DFT results

Calculations on a substitutional Sn impurity at the In site in ordered LaAg2In0.5Ga1.5 (P-4m2) (substituted fraction x = 1/4) with PBEsol yield an electronic DOS in a window of about ±0.4 eV centered on the Fermi energy of 0.587 states/eV per atom.